Simulation summary

Task: estimate the DFT-HSE06 result for a titanium-on-zirconium substitution in baddeleyite (O<sub>2</sub>Zr) (charge -1, spin 1/2, about C1 symmetry, nucleus: O with 2 Zr at 2.01 to 2.12 Å and 1 Ti at 2.05 Å, 2.05 Å from the atom with the most spin).
Answer: ¹⁷O HFC principal value A<sub>ii</sub> (lowest in magnitude) 0.51 MHz, intermediate-magnitude principal value of the ¹⁷O hyperfine tensor 5.98 MHz, ¹⁷O HFC principal value A<sub>ii</sub> (greatest in magnitude) 6.78 MHz and core spin-polarisation contribution to A<sub>iso</sub>(¹⁷O) 0.13 MHz

Task: estimate the DFT-HSE06 result for the carbon–fluorine complex (C<sub>O</sub>–F<sub>O</sub>) in ferroelectric orthorhombic HfO<sub>2</sub> (charge +2, spin 1/2, on the O site with 3 Hf at a mean 2.10 Å and the O site with 3 Hf at a mean 2.10 Å, about C1 symmetry, nucleus: O with 3 Hf at 2.04 to 2.12 Å, 2.71 Å from the atom with the most spin) (remark: the electron may be partly the host's own).
Answer: ¹⁷O HFC principal value A<sub>ii</sub> (lowest in magnitude) -4.03 MHz, intermediate-magnitude principal value of the ¹⁷O hyperfine tensor -4.37 MHz, ¹⁷O HFC principal value A<sub>ii</sub> (greatest in magnitude) -13.8 MHz and core spin-polarisation contribution to A<sub>iso</sub>(¹⁷O) 2.08 MHz

Q: What does DFT-HSE06 give for Si on Y's site in cubic Y2O3 (Ia-3) (charge 0, spin 1/2, on the Y site with 6 O at a mean 2.28 Å, about C1 symmetry, nucleus: O with 4 Y at 2.25 to 2.30 Å, 4.2 Å from the atom with the most spin) (remark: this charge is never the stable one)?
A: The ¹⁷O HFC principal value A<sub>ii</sub> (lowest in magnitude) is -6.37 MHz, the intermediate-magnitude principal value of the ¹⁷O hyperfine tensor is -6.45 MHz, the ¹⁷O HFC principal value A<sub>ii</sub> (greatest in magnitude) is -11.9 MHz and the core spin-polarisation contribution to A<sub>iso</sub>(¹⁷O) is 1.15 MHz.

Task: estimate the DFT-HSE06 result for Mn on Al's site in α-Al2O3 (R-3c) (charge 0, spin 2, about C1 symmetry, nucleus: O with 3 Al at 1.88 to 2.01 Å and 1 Mn at 1.95 Å, 1.95 Å from the atom with the most spin).
Answer: ¹⁷O HFC principal value A<sub>ii</sub> (lowest in magnitude) 0.24 MHz, intermediate-magnitude principal value of the ¹⁷O hyperfine tensor -0.82 MHz, ¹⁷O HFC principal value A<sub>ii</sub> (greatest in magnitude) 4.94 MHz and core spin-polarisation contribution to A<sub>iso</sub>(¹⁷O) -0.97 MHz

Q: What does DFT-HSE06 give for the scandium–vacancy complex (Sc<sub>Mg</sub>–V<sub>Mg</sub>) in MgO (charge 0, spin 1/2, about Cs symmetry, nucleus: O with 6 Mg at 2.08 to 2.14 Å, 2.93 Å from the atom with the most spin) (remark: HSE06, which gave the structure, may spread the hole too far)?
A: The ¹⁷O HFC principal value A<sub>ii</sub> (lowest in magnitude) is 3.03 MHz, the intermediate-magnitude principal value of the ¹⁷O hyperfine tensor is 3.06 MHz, the ¹⁷O HFC principal value A<sub>ii</sub> (greatest in magnitude) is -13.3 MHz and the core spin-polarisation contribution to A<sub>iso</sub>(¹⁷O) is 4.40 MHz.

Task: estimate the DFT-HSE06 result for the tungsten–vacancy complex (W<sub>Hf</sub>–V<sub>O</sub>) in HfO<sub>4</sub>Zr (Pc, No. 7) (polar orthorhombic phase, Hf and Zr in alternate (001) planes, charge -1, spin 1/2, on the O site with 1 Hf and 2 Zr at a mean 2.11 Å, about C1 symmetry, nucleus: O with 1 Hf at 2.06 Å, 1 W at 2.06 Å and 1 Zr at 2.26 Å, 2.06 Å from the atom with the most spin) (remark: this charge is never the stable one; the ground state is unsure).
Answer: ¹⁷O HFC principal value A<sub>ii</sub> (lowest in magnitude) 4.32 MHz, intermediate-magnitude principal value of the ¹⁷O hyperfine tensor 5.13 MHz, ¹⁷O HFC principal value A<sub>ii</sub> (greatest in magnitude) -15.5 MHz and core spin-polarisation contribution to A<sub>iso</sub>(¹⁷O) 3.42 MHz

Task: estimate the DFT-HSE06 result for nitrogen at an interstitial site in OZn (charge 0, spin 1/2, about Cs symmetry, nucleus: O with 4 Zn at 1.95 to 1.99 Å, 3.75 Å from the atom with the most spin, mean of 2 alike).
Answer: ¹⁷O HFC principal value A<sub>ii</sub> (lowest in magnitude) -2.40 MHz, intermediate-magnitude principal value of the ¹⁷O hyperfine tensor -2.46 MHz, ¹⁷O HFC principal value A<sub>ii</sub> (greatest in magnitude) -5.47 MHz and core spin-polarisation contribution to A<sub>iso</sub>(¹⁷O) 0.64 MHz

Task: estimate the DFT-HSE06 result for a mercury-on-germanium substitution in tetragonal GeO<sub>2</sub> (charge 0, spin 1, about D2h symmetry, nucleus: O with 2 Ge at 1.84 Å and 1 Hg at 2.06 Å, 2.06 Å from the atom with the most spin, mean of 2 alike).
Answer: ¹⁷O HFC principal value A<sub>ii</sub> (lowest in magnitude) -30.4 MHz, intermediate-magnitude principal value of the ¹⁷O hyperfine tensor -31.0 MHz, ¹⁷O HFC principal value A<sub>ii</sub> (greatest in magnitude) -80.6 MHz and core spin-polarisation contribution to A<sub>iso</sub>(¹⁷O) 13.4 MHz

Q: What does DFT-HSE06 give for the fluorine–vacancy complex (F<sub>O</sub>–V<sub>O</sub>) in zircon-type HfO<sub>4</sub>Si (charge -2, spin 1/2, about Cs symmetry, nucleus: O with 1 Si at 1.64 Å and 2 Hf at 2.05 to 2.32 Å, 2.32 Å from the atom with the most spin, mean of 2 alike)?
A: The ¹⁷O HFC principal value A<sub>ii</sub> (lowest in magnitude) is 0.05 MHz, the intermediate-magnitude principal value of the ¹⁷O hyperfine tensor is 0.36 MHz, the ¹⁷O HFC principal value A<sub>ii</sub> (greatest in magnitude) is -8.03 MHz and the core spin-polarisation contribution to A<sub>iso</sub>(¹⁷O) is 1.70 MHz.